DFT results

compound & symmetry & method & result \\
\hline
Y5In & Cm & r2SCAN & density of electronic states at ε_F 0.64 per eV per atom \\
Mg3AlSb3 & Pnma & r²SCAN shifted to the HSE06 gap & a-axis refractive index at 589 nm 5.16; refractive index n along [010] at λ = 589 nm 4.70; n_c(589 nm) 5.06 \\
HfV4B2 & Cmmm & r2SCAN & saturation magnetic polarisation J_s 0.002 T; spin polarization P at the Fermi energy 0.0 % \\
CoIrGa2 & P4/mmm & r2SCAN & rigidity modulus 87.3 GPa; Young's modulus 230 GPa; Poisson's ratio (μ) 0.32; mass density 12.7 g cm⁻³; bulk modulus under hydrostatic loading 211 GPa; universal anisotropy factor A_U 0.41 \\
Ca2NiZn7 & P-4m2 & r2SCAN & occupation n_3d per Ni atom 9.1; DOS-weighted average of E − E_F over occupied Ni 3d states -1.47 eV; occupation n_3d per Zn atom 10; DOS-weighted average of E − E_F over occupied Zn 3d states -7.49 eV \\
K8I3BrCl4 & R-3m & r²SCAN shifted to the HSE06 gap + spin-orbit coupling & ordinary-ray index of refraction at a wavelength of 589 nm 1.66; n_c(589 nm) 1.67 \\
Pu2Cl5 & C2/c & r²SCAN+rVV10 & magnetic moment on the plutonium atom 5.12 Bohr magnetons \\
Sr3AsN & P21/m & r²SCAN+rVV10 & average net Bader charge per Sr atom 1.38 e; average net Bader charge per As atom -2.10 e; average net Bader charge per N atom -2.03 e \\
CaCeY2N4 & P2/m & r²SCAN shifted to the HSE06 gap & theoretical offset of the absorption onset above the band gap 0.06 eV; photon energy hν at the 10 per micron onset of direct absorption 2.00 eV; linear absorption coefficient (direct transitions, 589 nm) 13 per μm; ideal solar cell efficiency η (thickness L = 0.5 μm, direct absorption) 30.4 % \\
Ag10In3 & P63/m & r2SCAN & average volume of silver atoms by Bader partitioning 18.2 Å³; average volume of indium atoms by Bader partitioning 18.4 Å³ \\
Ba2Au4GaSn3 & P-4m2 & r2SCAN & mass density 9.67 g cm⁻³ \\
C20H36Sn2 & P-1 & r²SCAN+rVV10 & elastic constant C45 -0.3 GPa; elastic constant C46 -1.4 GPa; elastic constant C56 -0.9 GPa \\